Ga dangling bond back-bonded to three N atoms near the interface of SiO2 on the polar faces of Al0.25Ga0.75N, 0.6 Å into the Al0.25Ga0.75N from interface 1, the metal face, (0001), of Al0.25Ga0.75N against SiO2, total charge 0, reaction: among the atoms of Ga• + HCl, a step that breaks Ga-Cl, Ga-H, Ga-O and Cl-H and forms Al-Cl and O-H / r²SCAN+rVV10 (remark: one path at one site in one model; a more direct path may be much lower; may include a change elsewhere in the stack; not checked against measurements) / energy of the transition state relative to the neutral dangling bond alone and HCl in the gas: -0.63 eV